Task: estimate the HSE06 hybrid DFT result for an O vacancy occupied by a single H atom in amorphous In-Ga-Zn-O (In:Ga:Zn = 3:2:1) (remark: a learned potential made the glass; not checked against measurements).
Answer: spread (1σ) over sites in the reaction energy per H of H₂ gas filling the vacancy, with charge 0 empty and +1 filled and the Fermi energy at the CBM 0.37 eV and spread (1σ) over sites in the reaction energy per H of H₂ gas filling the vacancy, with charge +2 empty and +1 filled and the Fermi energy at the CBM 0.32 eV

Q: What does DD-PBE0 give for a single H trapped at an O vacancy in amorphous In–Zn–O with an In:Zn cation ratio of 1:3 (remark: a learned potential made the glass; not checked against measurements)?
A: The spread (1σ) over sites in the reaction energy per H of H₂ gas filling the vacancy, with charge 0 empty and +1 filled and the Fermi energy at the CBM is 0.29 eV and the spread (1σ) over sites in the reaction energy per H of H₂ gas filling the vacancy, with charge +2 empty and +1 filled and the Fermi energy at the CBM is 0.38 eV.